First-principles data

Formula & Symmetry & Method & net spin moment [μB per atom] \\
\hline
Te$_{2}$V$_{2}$O$_{9}$ & Fdd2, no. 43 & PBE+U & 0.0 \\